Computed values

Compound, Symmetry, Theory, Remark, Result
monoclinic C1 Cl2 N2 Sr1 Yb1, Cm, DFT (r2SCAN), -, main component Vzz of the EFG tensor at Sr 2.17 ×10²¹ V/m²; (Vxx − Vyy)/Vzz at the Sr site 0.07; absolute value of the nuclear quadrupole coupling constant of strontium 16.0 MHz; highest zero-field quadrupole resonance frequency of the Sr nuclei 2.67 MHz; main component Vzz of the EFG tensor at Yb 7.46 ×10²¹ V/m²; (Vxx − Vyy)/Vzz at the Yb site 0.59
orthorhombic Al1 Cu6 Sn1, Pmm2, DFT (r2SCAN), -, plasma frequency ωp 7.79 eV; Fermi-surface rms average of vF 10.3 ×10⁵ m/s; ρ0λ product 8.64 ×10⁻¹⁶ Ω m²; smallest intraband plasma frequency 7.38 eV; maximum plasma energy ħω_p 8.34 eV; product of resistivity and electron mean free path along the most favourable axis 7.92 ×10⁻¹⁶ Ω m²
tetragonal Pd4 Sc5 Zn1, P4/mmm, DFT (r2SCAN), -, formation energy -0.81 eV per atom
orthorhombic Co2 Ir1 Sc6, Immm, DFT (r2SCAN), -, magnetization M 0.00 μ_B/atom
triclinic S3 Sn1 Tl2, P-1, r²SCAN+rVV10, -, electron occupation of the 6s subshell per thallium atom 1.9; centroid of the occupied Tl 6s PDOS (E_VBM = 0) -4.08 eV; electron occupation of the 6p subshell per thallium atom 0.9; electron occupation of the 5s subshell per tin atom 1.2; centroid of the occupied Sn 5s PDOS (E_VBM = 0) -8.38 eV; electron occupation of the 5p subshell per tin atom 2.0
CrSnTaO6, P-31c, r²SCAN+U, -, "unsigned on-site spin magnetic moment (Cr, w/ SOC) 2.50 μ_B"
orthorhombic Au1 Ge3 Te4, Amm2, r²SCAN+rVV10, "metallic, and in good metals electrons carry most of the heat", Pugh's ductility index (B/G) 2.58; longitudinal wave speed cL 3.41 km s⁻¹; shear sound velocity 1.72 km s⁻¹; average acoustic velocity 1.93 km s⁻¹; Debye temperature (ΘD) 196 K; minimum lattice thermal conductivity κ_min 0.45 W m-1 K-1
orthorhombic La2 S1 Te2, Ibam, r²SCAN+rVV10, -, elastic modulus c11 78.0 GPa; elastic modulus c12 48.0 GPa; elastic modulus c13 29.0 GPa; elastic modulus c22 113 GPa; elastic modulus c23 28.5 GPa; elastic modulus c33 82.2 GPa
triclinic C16H14O4S2, P-1, r²SCAN+rVV10, -, average Bader volume per C atom 9.8 Å³; average Bader volume per H atom 6.2 Å³; average Bader volume per O atom 16.3 Å³; average Bader volume per S atom 24.5 Å³
cubic Br6 I2 Mn1 Na6, Fm-3m, r²SCAN+U+rVV10, -, average Bader charge of Na 0.87 e; average Bader charge of Mn 1.36 e; average Bader charge of I -0.84 e; average Bader charge of Br -0.82 e
La3Al2, Immm, DFT (r2SCAN), -, average Bader charge of La 0.89 e; average Bader charge of Al -1.33 e
TiAuGa2, P4/mmm, DFT (r2SCAN), -, main component Vzz of the EFG tensor at Ti 0.32 ×10²¹ V/m²; (Vxx − Vyy)/Vzz at the Ti site 0.00; absolute value of the nuclear quadrupole coupling constant of titanium 1.89 MHz; highest zero-field quadrupole resonance frequency of the Ti nuclei 0.405 MHz; main component Vzz of the EFG tensor at Ga 7.54 ×10²¹ V/m²; (Vxx − Vyy)/Vzz at the Ga site 0.16
orthorhombic La1 Pa1 S3, Pnma, DFT (r2SCAN), -, volume 23.9 Å³ per atom
hexagonal Al9 Fe1 Mg3 Si5, P-62m, DFT (r2SCAN), -, plasma frequency ωp 3.05 eV; Fermi-surface rms average of vF 5.30 ×10⁵ m/s; ρ0λ product 30.1 ×10⁻¹⁶ Ω m²; smallest intraband plasma frequency 2.91 eV; maximum plasma energy ħω_p 3.12 eV; product of resistivity and electron mean free path along the most favourable axis 29.9 ×10⁻¹⁶ Ω m²
tetragonal Au2 Cu1 Pt1, P4mm, DFT (r2SCAN), -, N(EF) 0.34 per eV per atom
hexagonal Mo1 Se4 W1, P-6m2, r²SCAN+rVV10, -, shear modulus 34.1 GPa; Young's modulus 83.5 GPa; Poisson ratio 0.22; ρ_calc 7.97 g cm⁻³; K 37.0 GPa; universal anisotropy factor AU 4.9